- gas-phase reaction IrCl(PF3)2 + NH3 → Ir(NH2)(PF3)2 + HCl: r²SCAN-D4//PBE0-D3(BJ) (remark: not checked against measurements; the saddle lies below the separated products; the barrier from the reactants' complex may be much higher) enthalpy of activation, ΔH‡, at T = 298 K for a single step, with separated reactants as the zero of enthalpy 45.5 kJ mol⁻¹